Q: What does TASK on r²SCAN geometries give for GaAlAs2 (P-4m2) containing 1.4×10²¹ Mg atoms/cm³ in place of 12.5% of the Ga atoms (ordered alloy, periodic array of neutral dopants, at the undoped r2SCAN lattice, no spin-orbit coupling) (remark: not checked against measurements)?
A: The band velocity relative to the undoped band's (corrected for the array's band folding, at the Fermi surface) is 0.90, the spectral weight kept by the unfolded band (at the Fermi surface) is 84 %, the share of the band on Mg (at the Fermi surface) is 1.1 % and the share of the band on the replaced atom before doping (at the Fermi surface) is 1.8 %.

Q: What does HSE06 on r²SCAN geometries give for α-Ga2O3 (R-3c) with F on 4.17% of the O sites (2.6×10²¹ cm⁻³) (periodic array of neutral dopants, at the undoped r2SCAN lattice, no spin-orbit coupling) (remark: not checked against measurements)?
A: The band velocity relative to the undoped band's (corrected for the array's band folding, at the Fermi surface) is 1.04, the spectral weight kept by the unfolded band (at the Fermi surface) is 97 %, the share of the band on F (at the Fermi surface) is 1.5 % and the share of the band on the replaced atom before doping (at the Fermi surface) is 2.0 %.

Q: What does TASK on r²SCAN+rVV10 geometries give for 2H-MoSe2 (P63/mmc) with Ge on 2.08% of the Se sites (6.7×10²⁰ cm⁻³) (bulk layered crystal, periodic array of neutral dopants, at the undoped r2SCAN+rVV10 lattice, no spin-orbit coupling) (remark: not checked against measurements)?
A: The band velocity relative to the undoped band's (corrected for the array's band folding, valence band, at the level that one hole per dopant would reach) is 0.78, the spectral weight kept by the unfolded band (valence band, at the level that one hole per dopant would reach) is 68 %, the share of the band on Ge (valence band, at the level that one hole per dopant would reach) is 2.3 % and the share of the band on the replaced atom before doping (valence band, at the level that one hole per dopant would reach) is 0.5 %.

Q: What does HSE06 on r²SCAN geometries give for cubic ZnS (F-43m) with Al on 6.25% of the Zn sites (1.6×10²¹ cm⁻³) (periodic array of neutral dopants, at the undoped r2SCAN lattice, no spin-orbit coupling) (remark: not checked against measurements)?
A: The band velocity relative to the undoped band's (corrected for the array's band folding, at the Fermi surface) is 1.04, the spectral weight kept by the unfolded band (at the Fermi surface) is 95 %, the share of the band on Al (at the Fermi surface) is 4.9 % and the share of the band on the replaced atom before doping (at the Fermi surface) is 2.8 %.